Calculated properties

Cu Σ5(310) GB (form II) + O_i (site 1); r2SCAN (CP2K, on a learned potential's structure, mesh ang: 28, transmission mesh ang: 130); specific grain boundary resistance: 0.78 fΩ m²
Σ9(221) Cu with S_i at GB site 1; LDA (CP2K, on a learned potential's structure, grid ry: 600, mesh ang: 28, transmission mesh ang: 130); specific grain boundary resistance: 0.709 fΩ m²